Simulation summary

Crystal  System  Method  Remark  Result
a-SiO₂ (4.1 OH/nm²)  MoO2Br2 adsorbed, 1.45 nm² cell  r2SCAN+rVV10  one patch of a glass that a learned potential made; the slab has a lower form  μ_cell(after adsorption) − μ_cell(before adsorption), positive for the positive end outward -0.02 e Å; zero-point energy correction to the adsorption energy 0.04 eV; entropy change upon adsorption within the harmonic approximation, T = 250 °C, p = 1 bar -190 J/(mol K)
Ge dangling bond (backed by three Ge) with added OH near the interface of Al2O3 on Ge(001)  0.5 Å into the Ge from interface 2, the lower (001) face of Ge against Al2O3  HSE06  one site in one model  total spin magnetic moment (q = 0) 0.00 Bohr magnetons
amorphous InGaZnO_x (In/Ga/Zn molar ratio 1/3/2)  Ga atom (with a share of the trapped electrons; neighbours O at 1.87, 1.90 and 1.91 Å; nearest metal Zn at 2.51 Å; 3.59 Å from the defect) at an O vacancy holding one H (charge -1; as H on metal; the missing O was bonded to 2 In, 1 Ga and 1 Zn; nearest metals In at 2.0 Å, In at 2.2 Å, Ga at 2.2 Å, Zn at 2.3 Å and Ga at 3.5 Å)  LAK on r2SCAN geometries  such values missed their lab check; a learned potential made the glass; metals trap two of the electrons, and in HSE06 such forms are almost never as stable as charge +1  ⁷¹Ga C_Q 13.9 MHz; asymmetry parameter of the nuclear quadrupole interaction 0.73
β-Si₃N₄(0001) slab terminated by 6.0 NH₂ and 6.0 NH per square nanometer of surface  N atom (in C6H20N4Ta; bonded to 2 C and Ta; one of 3 alike) of the adsorbed product of the step N-Ta(NMe2)4* + NH3 → N-Ta(NH2)(NMe2)3* + HNMe2 (earlier: Ta(NMe2)5 binds at N-H and loses NMe2 as HNMe2), coverage 0.67 per nm²  HSE06 ΔSCF on r2SCAN+rVV10 geometries  its lab check passed, but had no case like this; the product may have lower forms  N 1s BE (vs. E_vac of the adsorbate-free surface, one-point calibration to experiment) 402.00 eV; N 1s core-level shift with respect to the substrate line 1.56 eV